Calculated properties

PBEsol gives wurtzite SiGe (P6₃mc) (ε_[11̄00] = -0.75%, uniaxial) (remark: doubtful: the gap is so narrow that the bands may be inverted) a hole eff. mass (directional harmonic avg.) of 0.173 m0.
PBEsol gives brookite (TiO₂) (+0.5% (001) biaxial strain) a hole eff. mass (directional harmonic avg.) of 1.474 m0. In the lab, unstrained TiO2 (anatase, I41/amd) shows a hole mass of 0.8 m_e.